[GAM] TaPd₃ in P6₃/mmc, No. 194, (101̄1) face, 13.2 Å thin film: work function φ = 4.05 eV
[HISS] Nb3Al2C in P4132, (001) surface, 3.5 Å film: work function φ = 4.00 eV
[HSE12s] BaSr₂Pd in Cmcm, No. 63, (0 0 1) face, 20.7 Å thin film: work function φ = 2.45 eV
[r²SCAN+rVV10] Fe₂Ge in I4/mmm, No. 139, (1 0 0) face, 7.6 Å thin film: work function φ = 4.13 eV
[DFT-HSE06] SrAuAg₂ in R3m, No. 160, (112̄0) face, 7.0 Å thin film (remark: doubtful): work function φ = 3.68 eV
[DFT-PBEsol] NbTi₂C₃ in P3̄m1, No. 164, (101̄0) face, 8.0 Å thin film: work function φ = 3.99 eV
[DFT-HSE06] Fe₂Al in I4/mmm, No. 139, (1 0 0) face, 5.7 Å thin film: work function φ = 3.60 eV
[DFT-HSE06] V4C2PS in P-6m2, (11-20) surface, 6.1 Å film: work function φ = 5.06 eV
[r²SCAN+rVV10+SOC] SrMgZn in P4/nmm, No. 129, (0 0 1) face, 8.0 Å thin film: work function φ = 2.38 eV
[EV93] Au₄Cu in I4/mmm, No. 139, (1 1 0) face, 8.1 Å thin film: work function φ = 4.28 eV
[DFT-HSE06] Au2Zn2In in P4/mbm, (100) surface, 7.8 Å film: work function φ = 4.45 eV
[HISS] Zr₄TiZn in Cmmm, No. 65, (0 1 0) face, 12.9 Å thin film: work function φ = 3.69 eV
[DFT-HSE06] MoNiCu2 in P4mm, (110) surface, 5.5 Å film: work function φ = 4.28 eV
[DFT-HSE06] Pd₄AuIn in C2/m, No. 12, (0 1 0) face, 3.9 Å thin film: work function φ = 4.73 eV
[DFT-PBEsol] WAs₂ (tungsten diarsenide) in Cmc2₁, No. 36, (0 1 0) face, 11.7 Å thin film: work function φ = 4.85 eV
[DFT (LDA)] Cu₂Sn₃, (0001)-cut slab, t ≈ 13 Å, outermost Sn atoms replaced with In: work function φ = 4.23 eV
[DFT-PBEsol] AgCuO₂ in P2₁/c, No. 14, (0 1 0) face, 4.9 Å thin film: work function φ = 5.29 eV
[DFT-r2SCAN] AgAl in P4/mmm, No. 123, (1 0 0) face, 12.8 Å thin film: work function φ = 4.13 eV
[DFT-HSE06] Ba₄PdAu in C2/c, No. 15, (0 0 1) face, 9.5 Å thin film: work function φ = 2.33 eV
[DFT-PBEsol] W₃B₂ in P4/mbm, No. 127, (1 0 1) face, 8.4 Å thin film: work function φ = 4.31 eV
[DFT-PBEsol] Ti₄O₅ in I4/m, No. 87, (0 0 1) face, 4.1 Å thin film: work function φ = 2.45 eV
[DFT-HSE06] Rh₃Sn₄ in C2/m, No. 12, (1 0 0) face, 12.5 Å thin film: work function φ = 4.25 eV
[vdW-DF-cx] LaIr in P6₃/mmc, No. 194, (101̄0) face, 3.8 Å thin film: work function φ = 1.86 eV
[TM] Ti2TaMn in P4/mmm, (110) surface, 4.2 Å film: work function φ = 4.33 eV